First-principles data

1. P occupying Ni sites at a symmetric tilt boundary in CsCl-type NiAl (Σ = 5, boundary plane (210), tilt axis [001]), solute coverage of 1.36 nm⁻²: r2SCAN meta-GGA (remark: not checked against measurements) segregation energy relative to the equivalent site in bulk NiAl (negative if bound), most stable site -1.49 eV